Calculated properties

Crystal; Symmetry; Functional; Result
Pd8Si; I4/mmm; r²SCAN; "smallest palladium–palladium separation d_min 2.66 Å; minimum Pd–Si interatomic distance 2.68 Å"
MgScAlO4; Imma; r²SCAN; "minimum Al–O interatomic distance 1.81 Å; minimum Mg–O interatomic distance 2.09 Å; minimum Sc–O interatomic distance 2.09 Å"
C8H6BrN; P-1; r²SCAN+rVV10; "minimum C–H interatomic distance 1.08 Å; minimum C–N interatomic distance 1.16 Å; smallest carbon–carbon separation d_min 1.38 Å; minimum C–Br interatomic distance 1.89 Å"
TaPtGa; P63/mmc; r²SCAN; "minimum Pt–Ga interatomic distance 2.54 Å; smallest tantalum–tantalum separation d_min 2.82 Å"
K2Cu3As4O12; C2/m; r²SCAN; "minimum As–O interatomic distance 1.66 Å; minimum Cu–O interatomic distance 1.94 Å; minimum K–O interatomic distance 2.79 Å"
aluminium monotelluride; R-3m; r²SCAN+rVV10; "smallest aluminum–aluminum separation d_min 2.55 Å; minimum Al–Te interatomic distance 2.68 Å"
K3Li2AuF9; C2/m; r²SCAN; "minimum Li–F interatomic distance 1.82 Å; minimum Au–F interatomic distance 1.92 Å; minimum K–F interatomic distance 2.69 Å"
C16H17NO4; P21; r²SCAN+rVV10; "minimum H–N interatomic distance 1.03 Å; minimum H–O interatomic distance 1.04 Å; minimum C–H interatomic distance 1.08 Å; minimum C–O interatomic distance 1.23 Å; smallest carbon–carbon separation d_min 1.39 Å"
Cd4Be3Si3O12S; P-43n; r²SCAN; "minimum Be–O interatomic distance 1.63 Å; minimum Si–O interatomic distance 1.63 Å; minimum Cd–O interatomic distance 2.21 Å; minimum Cd–S interatomic distance 2.51 Å"
Ti2Ni2Ga; Immm; r²SCAN; "smallest nickel–nickel separation d_min 2.28 Å; minimum Ni–Ga interatomic distance 2.38 Å; minimum Ti–Ni interatomic distance 2.48 Å"
BaFePuO6; P-31c; r²SCAN+U; "minimum Pu–O interatomic distance 2.00 Å; minimum Fe–O interatomic distance 2.03 Å; minimum Ba–O interatomic distance 2.69 Å"
Tl2OsI2Br4; C2/m; r²SCAN+rVV10; "minimum Os–Br interatomic distance 2.48 Å; minimum Os–I interatomic distance 2.69 Å; minimum Tl–Br interatomic distance 3.41 Å"
ScNi; Pm-3m; r²SCAN; minimum Sc–Ni interatomic distance 2.72 Å
SrPtZn2Ga; Imm2; r²SCAN; "minimum Pt–Ga interatomic distance 2.52 Å; smallest zinc–zinc separation d_min 2.53 Å; minimum Sr–Pt interatomic distance 3.36 Å"
Zr9Re4B; P63/mmc; r²SCAN; "minimum Zr–B interatomic distance 2.58 Å; smallest rhenium–rhenium separation d_min 2.68 Å; minimum Zr–Re interatomic distance 2.89 Å"
SnPO4; P21/c; r²SCAN; "minimum P–O interatomic distance 1.52 Å; minimum Sn–O interatomic distance 2.01 Å"
K3Er(SO4)3; Pc; r²SCAN; "minimum S–O interatomic distance 1.46 Å; minimum Er–O interatomic distance 2.20 Å; minimum K–O interatomic distance 2.60 Å"
ScMn6GaGe5; P-6m2; r²SCAN; "minimum Mn–Ge interatomic distance 2.50 Å; minimum Mn–Ga interatomic distance 2.54 Å; smallest germanium–germanium separation d_min 2.65 Å; minimum Sc–Ge interatomic distance 2.76 Å"
MoPd4Pt; P2/m; r²SCAN; "minimum Mo–Pd interatomic distance 2.70 Å; smallest palladium–palladium separation d_min 2.73 Å; minimum Pd–Pt interatomic distance 2.73 Å"
MnFe4Ir15; P4/mmm; r²SCAN; "minimum Fe–Ir interatomic distance 2.69 Å; smallest iridium–iridium separation d_min 2.69 Å; minimum Mn–Ir interatomic distance 2.69 Å"
Cs2MnP2Se6; P21/c; r²SCAN+rVV10; "minimum P–Se interatomic distance 2.17 Å; minimum Mn–Se interatomic distance 2.72 Å; minimum Cs–Se interatomic distance 3.68 Å"
Y6PtGe2Se3; C2/m; r²SCAN+rVV10; "minimum Y–Pt interatomic distance 2.84 Å; minimum Y–Ge interatomic distance 2.85 Å; minimum Y–Se interatomic distance 2.94 Å"
La2Rh2Si; C2/c; r²SCAN; "minimum Rh–Si interatomic distance 2.49 Å; minimum La–Rh interatomic distance 2.97 Å"
Ba2Au4In3Sn; P-4m2; r²SCAN; "minimum Au–In interatomic distance 2.76 Å; minimum Au–Sn interatomic distance 2.83 Å; minimum Ba–Au interatomic distance 3.64 Å"